gas-phase dissociative ionization e⁻ + MoO2(OiPr) → MoO2 + OiPr⁺ (rearranged) + 2 e⁻ by ωB97M-V//ωB97X-D3(BJ) (remark: not checked against measurements) => thermochemical threshold energy at 0 K 10.07 eV
gas-phase dissociative ionization e⁻ + InMe(NMe3) → InMe + NMe3⁺ + 2 e⁻ by B2GP-PLYP-D3(BJ)//ωB97X-D3(BJ) (remark: not checked against measurements) => thermochemical threshold energy at 0 K 8.22 eV
gas-phase dissociative electron attachment e⁻ + GeMeF2 → GeF2⁻ + CH3 by B2GP-PLYP-D3(BJ)//ωB97X-D3(BJ) (remark: not checked against measurements) => thermochemical threshold energy at 0 K 0.26 eV
the gas-phase dissociative ionization e⁻ + nBuSH → CH3CH2CH2CH2S⁺ (rearranged) + H + 2 e⁻, parent molecule: 1-butanethiol by PBE0-D3(BJ)//ωB97X-D3(BJ) (remark: not checked against measurements) => thermochemical threshold energy at 0 K 9.62 eV
H⁻ + OAc⁺ (rearranged) ion-pair channel of gas-phase AcOH under electron impact, parent molecule: acetic acid by B2GP-PLYP-D3(BJ)//ωB97X-D3(BJ) (remark: not checked against measurements) => thermochemical threshold energy at 0 K 11.63 eV
reaction SiHFBr(g) + e⁻ → SiHBr⁺(g) + F⁻(g) + e⁻ by CCSD(T)//ωB97X-D3(BJ) (remark: not checked against measurements) => thermochemical threshold energy at 0 K 10.75 eV
gas-phase ion-pair formation e⁻ + MoCl5(NMe3) → MoCl5⁻ + NMe3⁺ + e⁻ by PBE0-D3(BJ)//ωB97X-D3(BJ) (remark: not checked against measurements) => thermochemical threshold energy at 0 K 4.32 eV
gas-phase negative ion formation via e⁻ + ReI4 → ReI3 + I⁻ by r2SCAN-D4//ωB97X-D3(BJ) (remark: not checked against measurements) => thermochemical threshold energy at 0 K -0.66 eV
gas-phase DI channel e⁻ + RhBr(CO) → 2e⁻ + Rh(CO)⁺ + Br by ωB97M-V//ωB97X-D3(BJ) (remark: not checked against measurements) => thermochemical threshold energy at 0 K 10.37 eV
gas-phase DEA reaction e⁻ + AsO → As⁻ + O by B2GP-PLYP-D3(BJ)//ωB97X-D3(BJ) (remark: not checked against measurements) => thermochemical threshold energy at 0 K 4.20 eV
dissociative electron attachment to gas-phase LuBr3 yielding LuBr2⁻ + Br by r2SCAN-D4//ωB97X-D3(BJ) (remark: not checked against measurements) => thermochemical threshold energy at 0 K 3.06 eV
gas-phase dissociative ionization e⁻ + SiMe2Et → SiMe2⁺ + C2H5 + 2 e⁻ by r2SCAN-D4//ωB97X-D3(BJ) (remark: not checked against measurements) => thermochemical threshold energy at 0 K 10.07 eV
formation of the CO⁺/Ru(PH3)⁻ ion pair in electron collisions with free Ru(CO)(PH3) molecules by ωB97M-V//ωB97X-D3(BJ) (remark: not checked against measurements; unsure, as CCSD(T) disagrees; a ground state's spin is unsure; spin-contaminated) => thermochemical threshold energy at 0 K 15.69 eV
gas-phase ion-pair formation e⁻ + Ge(vinyl)3 → Ge(vinyl)2⁺ + C2H3⁻ + e⁻ by r2SCAN-D4//ωB97X-D3(BJ) (remark: not checked against measurements) => thermochemical threshold energy at 0 K 9.56 eV
gas-phase dissociative electron attachment e⁻ + TaCl(OEt) → Ta(OEt) + Cl⁻ by B2GP-PLYP-D3(BJ)//ωB97X-D3(BJ) (remark: not checked against measurements; a ground state's spin is unsure; spin-contaminated) => thermochemical threshold energy at 0 K 1.97 eV
gas-phase negative ion formation via e⁻ + RhOCl2 → RhOCl + Cl⁻ by B2GP-PLYP-D3(BJ)//ωB97X-D3(BJ) (remark: not checked against measurements) => thermochemical threshold energy at 0 K -0.53 eV
gas-phase dissociative electron attachment e⁻ + Si(nPr)F3 → Si(nPr)F2⁻ + F by r2SCAN-D4//ωB97X-D3(BJ) (remark: not checked against measurements) => thermochemical threshold energy at 0 K 5.45 eV
gas-phase dissociative electron attachment e⁻ + AlH3(NCMe) → AlH2(NCMe)⁻ + H, NCMe: acetonitrile by B2GP-PLYP-D3(BJ)//ωB97X-D3(BJ) (remark: not checked against measurements) => thermochemical threshold energy at 0 K 2.66 eV
the gas-phase dissociative electron attachment e⁻ + GeH3Cl → GeH3⁻ + Cl by CCSD(T)//ωB97X-D3(BJ) (remark: not checked against measurements) => thermochemical threshold energy at 0 K 2.47 eV
the gas-phase dissociative ionization e⁻ + SiHF → SiH + F⁺ + 2 e⁻ by r2SCAN-D4//ωB97X-D3(BJ) (remark: not checked against measurements) => thermochemical threshold energy at 0 K 23.57 eV
ion-pair production in the gas phase (e + HfF2(OH) → HfF2⁺ + OH⁻ + e) by B2GP-PLYP-D3(BJ)//ωB97X-D3(BJ) (remark: not checked against measurements) => thermochemical threshold energy at 0 K 11.51 eV
gas-phase DI channel e⁻ + Zn(SiCl3)Cl → 2e⁻ + Zn(SiCl3)⁺ + Cl by B2GP-PLYP-D3(BJ)//ωB97X-D3(BJ) (remark: not checked against measurements) => thermochemical threshold energy at 0 K 11.63 eV
gas-phase ion-pair formation e⁻ + CNMe → NMe⁺ (rearranged) + C⁻ + e⁻, parent molecule: methyl isocyanide by CCSD(T)//ωB97X-D3(BJ) (remark: not checked against measurements) => thermochemical threshold energy at 0 K 15.06 eV
gas-phase ion-pair formation e⁻ + NHiPr → iPr⁺ + NH⁻ + e⁻, parent molecule: isopropylaminyl radical by ωB97M-V//ωB97X-D3(BJ) (remark: not checked against measurements) => thermochemical threshold energy at 0 K 10.25 eV
reaction (CH2SiH3)2(g) + e⁻ → SiH3CHCH2SiH3⁺(g) + H⁻(g) + e⁻, parent molecule: 1,4-disilabutane by B2GP-PLYP-D3(BJ)//ωB97X-D3(BJ) (remark: not checked against measurements) => thermochemical threshold energy at 0 K 10.36 eV
gas-phase ion-pair formation e⁻ + SnCl2(NMe2)2 → SnCl2(NMe2)⁻ + NMe2⁺ + e⁻ by r2SCAN-D4//ωB97X-D3(BJ) (remark: not checked against measurements; a ground state's spin is unsure; the ion is taken intact, though it has a lower isomer) => thermochemical threshold energy at 0 K 7.44 eV
dissociative electron ionisation of isolated MoO(NH2) (products: MoO, NH2⁺, 2 e⁻) by r2SCAN-D4//ωB97X-D3(BJ) (remark: not checked against measurements) => thermochemical threshold energy at 0 K 14.97 eV
gas-phase negative ion formation via e⁻ + SiCl3 → SiCl2 + Cl⁻ by PBE0-D3(BJ)//ωB97X-D3(BJ) (remark: not checked against measurements) => thermochemical threshold energy at 0 K -0.53 eV
O⁻ + Ni channel in DEA to gaseous NiO by B2GP-PLYP-D3(BJ)//ωB97X-D3(BJ) (remark: not checked against measurements; the double hybrid and the other functionals disagree; spin-contaminated) => thermochemical threshold energy at 0 K 1.29 eV
reaction PtBr2(CO)(g) + e⁻ → PtBr(CO)⁺(g) + Br⁻(g) + e⁻ by B2GP-PLYP-D3(BJ)//ωB97X-D3(BJ) (remark: not checked against measurements) => thermochemical threshold energy at 0 K 8.55 eV
the gas-phase dissociative ionization e⁻ + MnH → Mn⁺ + H + 2 e⁻ by r2SCAN-D4//ωB97X-D3(BJ) (remark: not checked against measurements; a ground state's spin is unsure) => thermochemical threshold energy at 0 K 8.99 eV
Cl⁻ + Se channel in DEA to gaseous SeCl by B2GP-PLYP-D3(BJ)//ωB97X-D3(BJ) (remark: not checked against measurements) => thermochemical threshold energy at 0 K -0.90 eV